Compound, Space group, System, Theory, Result, observed
VTcB₂, I4₁md, compare: mixture, DFT-PBEsol, volume in PBEsol 9.22 Å³ per atom; formation energy in PBEsol -0.689 eV per atom, -
CaLaNi₁₀H, Cmmm, -, DFT (r2SCAN), magnetic moment 0.31 μB per atom, -
TlAgF₆, P1̄, -, DFT (r2SCAN), volume 15.2 Å³ per atom, -
Cu₃AsS₃, R3c, -, DFT (r2SCAN), formation energy -0.22 eV per atom, "Cu3AsS3 (phase not stated): formation enthalpy -163.9 kJ/mol, or -0.2427 eV/atom (298 K, EMF)"
MoO₂Cl₂, Fmm2, -, r²SCAN+rVV10, shear modulus 15 GPa; Young's modulus 38 GPa, -
LiLa₂AuO₆, R3̄, -, DFT (r2SCAN), bulk modulus 120 GPa, -
P₂OSI₆, P1, -, optB86b-vdW, magnetic moment 0.00 μB per atom, -
ZrB₆, Pm3̄m, without spin polarization, DFT (r2SCAN), formation energy -0.06 eV per atom, -
K₂Ti(BO₃)₂, R3̄m, -, hybrid DFT (HSE06), computed least direct gap 3.61 eV, -
MnF₃, P6/mmm, -, r²SCAN+U, formation energy -2.74 eV per atom, MnF3 (C2/c): formation enthalpy -1071.1 kJ/mol (298 K)
Li₄AgCl₅, C2/m, -, DFT (r2SCAN), volume 17.9 Å³ per atom, -
ThOs₂SiC, Cmcm, -, DFT (r2SCAN), magnetic moment 0.00 μB per atom, -